- LaAuAs, (11-20) film, about 9 Å thick (on the ordered crystal's own axes), with Ag for the outermost Au: GGA-PBEsol theoretical band gap 0.00 eV
- Ca₂AuCu in #123, neutral gold monovacancy (VAu), 32-atom cell, from the pure elements: MACE-MPA-0 (machine-learned potential) formation energy E_f 1.64 eV
- LaZrCo₁₀ in #47, neutral cobalt monovacancy (VCo) (site 1 of 5), 24-atom cell: PBEsol+DMFT maximum dynamically screened moment of a d shell in the paramagnetic state 0.697 Bohr magnetons, max. instantaneous d moment 1.596 Bohr magnetons
- Ni3Zn3Ga in R-3m: BLYP density of electronic states g(E) within roughly 0.4 eV on either side of the Fermi level 0.406 states/eV per atom